{"compound": "amorphous InGaZnO4 surface model (OH coverage = 6.9 nm⁻²)", "system": "band of the bend of OH bonded to two Zn (the higher in wavenumber of 2 such; one mode per cell) at the reacting site after the step O-H* + SiH3(NiPr2) → O-SiH3* + HNiPr2, 1.2 nm² supercell", "method": "rev-vdW-DF2", "remark": "such values missed their lab check in r2SCAN+rVV10; one small patch, and a learned potential made the glass; the product may have lower forms", "wave number (harmonic) [cm^-1]": 876}
{"compound": "reactant complex of the gas-phase ligand exchange Al(C2H5)2(CH3) + Al(CH3)3 → Al(C2H5)(CH3)2 + Al(C2H5)(CH3)2", "system": "S = 0", "method": "r2SCAN-D4//ωB97X-D3(BJ)", "remark": "not checked against measurements", "H − H(separated reactants) at 298 K [kJ/mol]": -99.1}
{"compound": "molybdenum", "space_group": "Im-3m", "system": "Al_Mo–Cl_Mo defect pair, supercell, N_sites = 108", "method": "RPBE on rescaled r2SCAN geometries", "remark": "not checked against measurements; may not be converged with the k-mesh; only an order of magnitude, with no vibrational entropy", "log10 of the equilibrium association constant K = [XY]/([X][Y]) in dilute solution at 100 °C (pair and free-solute concentrations per host atom)": 0.8, "log10 of the equilibrium association constant K = [XY]/([X][Y]) in dilute solution at 400 °C (pair and free-solute concentrations per host atom)": 0.7}
{"compound": "diffusion of the pair of substitutional Cu and a vacancy on Ru sites along the Σ9 (221)[1-10] symmetric tilt grain boundary in CsCl-type RuAl", "method": "DFT (r2SCAN)", "remark": "not checked against measurements", "activation energy for migration along [1-10] [eV]": 1.77, "activation energy for migration along [11-4] [eV]": 2.88, "excess migration barrier over bulk for the easiest direction [eV]": -0.50, "migration barrier in the easiest direction minus the bulk's, plus the segregation energy [eV]": -1.26}
{"compound": "Al3InAs4", "space_group": "P-43m", "system": "Ar at an interstitial site, ordered alloy", "method": "DD-RSH-CAM", "remark": "the carriers may be the host's own; a lower state may be missing; this method missed its lab check", "E(2+/0) - E_VBM [eV]": 0.33, "E_CBM - E(2+/0) [eV]": 1.92}
{"compound": "single Au adatom on the Zn(0001) surface", "method": "transition-state theory on PBEsol with r2SCAN+rVV10's prefactor", "remark": "the same calculation in r2SCAN+rVV10 missed its lab check on barriers; only a scale, as the barrier is under 3 kT", "hopping rate per path in the easiest direction at 250 °C [s⁻¹]": 1.3e+11, "hopping rate per path in the easiest direction at 400 °C [s⁻¹]": 2.1e+11}
{"compound": "amorphous 1:3:6 indium-gallium-zinc oxide", "system": "O atom (neighbours Zn at 1.93 Å (which has 4 O), Zn at 1.95 Å (4 O), Zn at 1.98 Å (3 O), Zn at 2.17 Å (5 O); 3.12 Å from the defect) at interstitial H (charge -1; as H on metal; nearest metals Zn at 1.6 Å, In at 2.2 Å, Zn at 2.6 Å, Ga at 2.7 Å and Ga at 3.1 Å)", "method": "DFT (r2SCAN)", "remark": "not checked against measurements; a learned potential made the glass; usually not the lowest form at this charge; includes a lasting rearrangement of the glass; without the cell's charged background, about 0.2 eV higher per unit of positive charge; with the core hole its sign may differ", "initial-state chemical shift of the O 1s binding energy from its mean in the defect-free film [eV]": -0.04, "defect-induced initial-state shift in the O 1s binding energy of the same atom [eV]": -0.31}
{"compound": "Co(CO)3(NO) on Co/Si-terminated CoSi(100) with 13.7 preadsorbed Si atoms per nm²", "system": "1.17 nm² surface supercell", "method": "RPBE//rev-vdW-DF2", "remark": "the same calculation in rev-vdW-DF2 missed its lab check on clean surfaces; an adsorbed state may be short-lived", "binding energy to the surface (negative if bound) [eV]": -0.24}